First-principles data

crystal, space group, theory, remark, formation energy [eV/atom]
VMoNi4, "C2/m, no. 12", PBE+D2, doubtful: it includes the strain energy of another functional's geometry, -0.15
LiAlSi, "P4/nmm, no. 129", RPBE+D3, -, -0.18
BiSbSeTe2, "C2/m, no. 12", LDA, doubtful: it includes the strain energy of another functional's geometry, -0.23
RuRh3, "Pm-3m, no. 221", PET-OMAD-S (machine-learned potential), -, 0.05